Simulation summary

DFT (PBEsol) predicts that neutral antisite molybdenum on the zirconium sublattice (Mo_Zr) in AuMoZr2 (P4/mmm, #123) (supercell of 32 atoms) has a D(E) averaged from about 0.4 eV below to about 0.4 eV above EF of 0.791 states/eV per atom.

AM05 gives neutral antisite sulfur on the tin sublattice (S_Sn) (next to 5 As and 1 S) in As3SSn4 (Cmmm, #65) (supercell of 32 atoms) a D(E) averaged from about 0.4 eV below to about 0.4 eV above EF of 0.404 states/eV per atom.

HSEsol gives titanium-site tin (Sn_Ti) in In5Ti2 (P4/mbm, #127) (1/8 substitution) a D(E) averaged from about 0.4 eV below to about 0.4 eV above EF of 0.455 states/eV per atom.

optB88-vdW predicts that CN4Nb2Zr3 (Cm, #8) has a D(E) averaged from about 0.4 eV below to about 0.4 eV above EF of 0.354 states/eV per atom.

DFT (PBEsol) gives Hf7PdN8 (Cm) (close pair) a D(E) averaged from about 0.4 eV below to about 0.4 eV above EF of 0.235 states/eV per atom.

DFT (PBEsol) gives PtRu (P4/mmm, #123) a D(E) averaged from about 0.4 eV below to about 0.4 eV above EF of 1.306 states/eV per atom.

r2SCAN+rVV10 gives BrFe5O8 (Pm, #6) (short dopant–dopant distance) a D(E) averaged from about 0.4 eV below to about 0.4 eV above EF of 0.391 states/eV per atom, a spin polarisation near the Fermi level of -96.10 %, a total magnetization of the cell of 46 Bohr magnetons and a highest spin magnetic moment among all atomic sites of 3.942 Bohr magnetons.

HSE06 hybrid DFT predicts that oxygen-site nitrogen (N_O) in cubic O3Re (dopant: N, 2.08%) has a D(E) averaged from about 0.4 eV below to about 0.4 eV above EF of 0.169 states/eV per atom.

r2SCAN-L predicts that Al4AsNP2 (Pmm2, #25) has a D(E) averaged from about 0.4 eV below to about 0.4 eV above EF of 0.024 states/eV per atom.

r2SCAN meta-GGA gives Ge4Pt3 (C2/m, #12) a D(E) averaged from about 0.4 eV below to about 0.4 eV above EF of 0.305 states/eV per atom.

SCAN+rVV10 predicts that cobalt-site platinum (Pt_Co) in Al2CoFe (P4/mmm, #123) (1/8 substitution) (remark: doubtful) has a D(E) averaged from about 0.4 eV below to about 0.4 eV above EF of 0.430 states/eV per atom, a spin polarisation near the Fermi level of -45.77 %, a total magnetization of the cell of 3.13 Bohr magnetons and a highest spin magnetic moment among all atomic sites of 0.977 Bohr magnetons.

optPBE-vdW gives a neutral interstitial lithium atom (Li_i) in Ag3As2O8 (P-1, #2) (supercell of 26 atoms) a D(E) averaged from about 0.4 eV below to about 0.4 eV above EF of 0.311 states/eV per atom.

optB88-vdW predicts that AgAu2Ba8P (P2/m, #10) has a D(E) averaged from about 0.4 eV below to about 0.4 eV above EF of 0.882 states/eV per atom.

HSE06 hybrid DFT predicts that HfPd3SeTe7 (P3m1, #156) has a D(E) averaged from about 0.4 eV below to about 0.4 eV above EF of 0.345 states/eV per atom.

DFT-LDA predicts that a neutral Si vacancy (site 2 of 2) in SrLaRu2Si2 (P4mm) (24-atom cell) has a D(E) averaged from about 0.4 eV below to about 0.4 eV above EF of 0.645 states/eV per atom.

DFT (PBEsol) gives a neutral Al-on-Mg antisite (14-fold site) in CaMg8Al4 (C2/m) (26-atom cell) a D(E) averaged from about 0.4 eV below to about 0.4 eV above EF of 0.406 states/eV per atom.

r2SCAN+rVV10 predicts that Mo2S3Te5V2 (P3m1, #156) has a D(E) averaged from about 0.4 eV below to about 0.4 eV above EF of 0.226 states/eV per atom, a spin polarisation near the Fermi level of 13.93 % and a highest spin magnetic moment among all atomic sites of 1.219 Bohr magnetons.

HSE06 hybrid DFT gives Ga substituting for Ge in Mg3Ge2 (P43212) (1 in 16) a D(E) averaged from about 0.4 eV below to about 0.4 eV above EF of 0.222 states/eV per atom.

r2SCAN+rVV10 predicts that ScNi4Ga (F-43m) has a D(E) averaged from about 0.4 eV below to about 0.4 eV above EF of 0.724 states/eV per atom.

DFT-LDA gives Au3Cu2 (Fmmm) a D(E) averaged from about 0.4 eV below to about 0.4 eV above EF of 0.296 states/eV per atom.

r2SCAN+rVV10 predicts that a neutral vacant germanium site (Vac_Ge) (site 7 of 9) in CGe9Si2 (P3m1, #156) (supercell of 48 atoms) has a D(E) averaged from about 0.4 eV below to about 0.4 eV above EF of 0.112 states/eV per atom.

r2SCAN meta-GGA predicts that a neutral native gold interstitial (Au_i) in AuCuMg3PdY3 (P3, #143) (supercell of 27 atoms) has a D(E) averaged from about 0.4 eV below to about 0.4 eV above EF of 0.671 states/eV per atom.

HSE06 hybrid DFT gives scandium-site tantalum (Ta_Sc) in AgScY2 (P4/mmm, #123) (1/8 substitution) a D(E) averaged from about 0.4 eV below to about 0.4 eV above EF of 0.982 states/eV per atom.

DFT (PBEsol) predicts that chromium-site vanadium in CrMo2W (P4/mmm, #123) (1/8 substitution) has a D(E) averaged from about 0.4 eV below to about 0.4 eV above EF of 0.692 states/eV per atom.